DFT results

pristine α-Al₂O₃(0001), surface Al atom (bonded to 3 O, and to N of the adsorbate; 0.3 Å above the adsorbate-free surface's top heavy atom) beside intact adsorbed HNEtMe, coverage = 0.73/nm2 / r2SCAN ΔSCF on r2SCAN+rVV10 geometries (remark: its calibration, in a metal, may not carry over) / BE(Al 2p3/2) relative to E_vac of the surface prior to adsorption (single-line experimental calibration): 78.20 eV
Al(111) (clean surface), surface Al atom (bonded to 4 Al, and to Cl and W of the adsorbate; 1.2 Å above the adsorbate-free surface's top heavy atom) beside the adsorbed product of the step WCl4* → WCl3* + Cl* (earlier: WCl5 dissociates at its bond to Cl), coverage = 0.91/nm2 / r2SCAN ΔSCF on r2SCAN+rVV10 geometries (remark: its lab check passed, but had no case like this; the product may have lower forms) / Al 2p3/2 core-level binding energy (CLBE, Fermi-level reference, aligned to one measured peak): 72.68 eV / Al 2p3/2 core-level shift with respect to the substrate line: 0.03 eV / initial-state contribution to the Al 2p3/2 core-level shift relative to the substrate peak: -0.07 eV / final-state term of ΔEB(Al 2p3/2) relative to the substrate peak: 0.10 eV